Simulation summary

formula & space group & system & functional & Voronoi spin population of the atom [electrons] \\
\hline
diamond cubic elemental silicon & Fd$\bar{3}$m & vacancy-F pair ($\mathrm{v_{Si}}$–$\mathrm{F_{i}}$), charge 0, spin 1/2, about Cs symmetry, nucleus: Si with 4 Si at 2.34 to 2.37 Å, 6.06 Å from the atom with the most spin, mean of 2 alike & r²SCAN on HSE06 geometries & 0.017 \\